Calculated properties

[r2SCAN] tetragonal CeCuAsN in #129: bulk modulus = 85 GPa
[HSE06] orthorhombic Ga5As3Te3 in #25: formation energy = -0.42 eV/atom
[r2SCAN] monoclinic Na4Ti5O12 in #8: density = 3.59 g/cm³, energy above competing phases = 48 meV/atom, cohesive energy = 5.88 eV/atom
[r2SCAN] orthorhombic WMn2B4 in #71: volume = 8.5 Å³/atom
[r2SCAN+rVV10] Zr4AlN2 in Cmcm, (023) surface: work function = 3.49 eV
[r2SCAN] rhombohedral V3Fe4Ga in #166, neutral iron vacancy defect: change of the net moment by a vacancy = -3.86 μB
[r2SCAN] monoclinic K2TeO4 in #14: depth of the self-trapped electron's level = 3.10 eV, electron self-trapping energy = 1.01 eV, depth of the level of an electron self-trapped on Te = 0.00 eV
[r2SCAN] rhombohedral Fe2Co2Al in #166: volume = 11.6 Å³/atom
[r2SCAN] rhombohedral IrSi64 in #166, chlorine at an interstitial site: volume that one added Cl atom takes up = 21.1 Å³, change of the cell's net moment with one Cl atom added = 0.00 μB
[HSE06 (on a learned potential's structures, which DFT didn't relax again where its forces were small, with any size correction from that potential's own relaxations, and in HSE06's lattice)] GeSiO4 in I-4: migration barrier for interstitial Cu along the easiest path, by HSE06 = 0.195 eV
[r2SCAN] α-FeSi2, isolated Ga impurity: heat of solution of Ga = 0.03 eV, heat of solution of Ga at saturation = 0.03 eV, change of volume by one atom of Ga = 2.6 Å³, excess of the heat at saturation over that from the element = 0.00 eV
[r2SCAN] rhombohedral Th3Rh7Be2 in #166: bulk modulus = 175 GPa
[r2SCAN] tetragonal Co4Pd5 (211) surface in #139: surface energy = 1.86 J/m2
[HSE06] monoclinic InAl2P3 in #9: calculated least direct gap = 2.51 eV
[r2SCAN+rVV10] hexagonal InGaTeSe in #187: shear modulus = 16 GPa, Young's modulus = 40 GPa
[r2SCAN] orthorhombic ZnTi6N4 in #63, silicon at an interstitial site (remark: with one Zn atom pushed out of its site): volume that one added Si atom takes up = 16.7 Å³
[r2SCAN+rVV10] orthorhombic Sc5As4Se (010) surface in #71: surface energy = 0.86 J/m2
[r2SCAN] monoclinic Ti4TaIr (101) surface in #12: work function = 3.74 eV
[HSE06] orthorhombic GaOF in #62: calculated least direct gap = 5.00 eV, density = 5.08 g/cm³, energy above competing phases = 21 meV/atom
[r2SCAN+D4] HgAs2 in I4122, (321) surface: surface energy = 0.45 J/m2
[r2SCAN, against HSE06's band edges] wolframite-type MgMoO4, nickel at an interstitial site: defect's donor level, below the conduction-band bottom = 0.31 eV, defect's acceptor level, above the valence-band top = 3.75 eV, defect's deepest level, from the nearer band edge = 1.33 eV
[HSE06, as a correction to r2SCAN+rVV10] monoclinic FeAsO4 in P21/c, (011) surface (remark: about 0.6 eV less on a face of like energy): ionisation energy by HSE06 = 9.71 eV, electron affinity by HSE06 at the most stable face = 5.57 eV
[r2SCAN] Ne63Tl in Fm-3m: formation energy = 0.00 eV/atom
[r2SCAN] orthorhombic Y3Ni2Ga9 (123) surface in #71 (remark: on (123), next to Ga and Y): barrier to splitting gaseous H2 in r2SCAN = 0.06 eV